Simulation summary

Q: What does r²SCAN give for Ag9Sb8O24 (#6)?
A: The mass density is 7.01 g/cc, the formation energy with respect to competing phases is 22 meV per atom, the cohesive energy (E_coh) is 3.89 eV atom⁻¹ and the density of states at the Fermi energy is 0.05 per eV per atom.